Ni₈SbP₂ in C2/m by PET-OMat-S (machine-learned potential) -> E_form -0.34 eV per atom
Mg₂ScCd in I4/mmm by DFT (r2SCAN) -> E_form -0.16 eV per atom
GeO₂ in I4₁/amd by optPBE-vdW -> E_form -1.71 eV per atom; vs experiment: GeO2 (phase not stated): formation enthalpy -580 kJ/mol (298 K)
Zr₄C₂NO in P1̄ by DFT (PBEsol) -> E_form -1.69 eV per atom